At the PBE level, InBP2 (R3m) shows a unit-cell parameter a of 3.683 Å, a lattice constant c of 18.93 Å, a crystallographic density Dx of 4.204 g/cc, a mean NN distance of 2.136 Å, a minimum distance from P to its nearest neighbors of 1.940 Å and a distance from phosphorus to the furthest atom in its first coordination sphere of 2.210 Å.
At the PBEsol level, BiSb (P4/mmm) shows a unit-cell parameter a of 3.157 Å, a lattice constant c of 6.280 Å, a crystallographic density Dx of 8.773 g/cc and a mean NN distance of 3.140 Å. Measurements on BiSb (R-3m) find a density of 8.392 g/cm³ (284.15 K, specific gravity of Bi-Sb alloy).
At the PBE level, NiPtIr2Si4 (Pm) shows a unit-cell parameter a of 5.421 Å, a lattice constant b of 3.495 Å, a lattice constant c of 6.020 Å, a crystallographic density Dx of 10.92 g/cc, a mean NN distance of 2.396 Å and an angle between the a and c axes of the conventional cell of 90.19 degrees.
At the PBE+U level, Ta2Fe2MnO8 (C2/c) shows a unit-cell parameter a of 19.50 Å, a lattice constant b of 6.104 Å, a lattice constant c of 5.290 Å and an angle between the a and c axes of the conventional cell of 90.10 degrees.
At the PBE level, α-Ga2O3 (R-3c) (at 6 GPa) shows a unit-cell parameter a of 5.013 Å, a lattice constant c of 13.46 Å, a crystallographic density Dx of 6.375 g/cc, a mean NN distance of 1.933 Å, a minimum distance from Ga to its nearest neighbors of 1.933 Å and a distance from gallium to the furthest atom in its first coordination sphere of 2.084 Å. Experiment gives Ga2O3 (corundum, R-3c) at ambient pressure a = 4.982, c = 13.439 Å. Experiment gives Ga2O3 (α, R-3c) at ambient pressure a density of 6.46 g/cm³.
According to PBE, ordered CdS0.6Se0.4 (Cm) (+3% biaxial strain in the (001) plane) has a unit-cell parameter a of 14.58 Å, a lattice constant b of 4.394 Å, a lattice constant c of 10.39 Å, a crystallographic density Dx of 4.835 g/cc, a mean NN distance of 2.607 Å and a minimum distance from Cd to its nearest neighbors of 2.582 Å.
At the PBE level, VNbTi2O8 (C2/m) (at 1.5 GPa) shows a unit-cell parameter a of 9.350 Å, a lattice constant b of 5.951 Å, a lattice constant c of 4.677 Å, a crystallographic density Dx of 4.691 g/cc, a mean NN distance of 1.975 Å and a minimum distance from V to its nearest neighbors of 1.990 Å.
At the PBE+U level, Ga2Cu4Eu (I4/mcm) shows a unit-cell parameter a of 7.852 Å and a lattice constant c of 7.563 Å.
According to PBEsol, Al2CuRbO4 (P-6m2) (at 9 GPa) has a unit-cell parameter a of 2.868 Å, a lattice constant c of 12.31 Å, a crystallographic density Dx of 5.057 g/cc, a mean NN distance of 1.941 Å and a mean distance d_avg of the 2 nearest atoms from the Rb site of 2.417 Å.
According to PBEsol, ZnCd2S3 (C2) (+1% biaxial strain in the (001) plane) has a unit-cell parameter a of 12.81 Å, a lattice constant b of 5.706 Å, a lattice constant c of 7.961 Å, a crystallographic density Dx of 4.683 g/cc, a mean NN distance of 2.398 Å and a minimum distance from S to its nearest neighbors of 2.338 Å.
At the PBE level, In4Fe2SmEr2 (P-1) shows a unit-cell parameter a of 5.617 Å, a lattice constant b of 5.620 Å and a lattice constant c of 14.41 Å.
According to PBE+D3(BJ), Pt3Se4S2 (R3) (+1% biaxial strain in the (0001) plane) has a unit-cell parameter a of 6.485 Å, a lattice constant c of 14.13 Å, a crystallographic density Dx of 9.341 g/cc, a mean NN distance of 2.472 Å, a minimum distance from Pt to its nearest neighbors of 2.437 Å and a distance from platinum to the furthest atom in its first coordination sphere of 2.533 Å.